[r2SCAN molecular dynamics] amorphous SiO2 with Si-CH3 at a density of 4.1 nm⁻², one impact of a neutral 25 eV Kr atom, incident along the surface normal, path 0.98 Å from H at 1.2 Å above the top and 1.54 Å from H at 1.4 Å above the top, substrate at 0 K, depths relative to the highest host atom, positive downward (remark: the total energy wasn't well conserved; one trajectory, not a mean; a learned potential made the glass): potential energy gain after 1.3 fs = 0.00 eV, potential energy gain after 10.3 fs = 0.29 eV, potential energy gain after 19.3 fs = 1.75 eV, potential energy gain after 28.3 fs = 4.49 eV, potential energy gain after 35.8 fs = 6.56 eV, potential energy gain after 38.8 fs = 7.01 eV
[r2SCAN+rVV10] clean Ru(0001), band of the symmetric Ru-O stretch of O bonded to C and two Ru (mixed with the skeletal bend at Ru bonded to O and 9 Ru; one mode per cell) at the reacting site after the step OMe* → H2C=O* + H* (earlier: OMe is adsorbed alone), simulation cell of 1.0 nm² (remark: the product may have lower forms): mean internuclear distance r of the bonds taking part in the stretch = 2.131 Å, Cartesian interatomic force constant along the bond = 4.4 eV/Å², portion of the band attributable to the stated motion = 46 %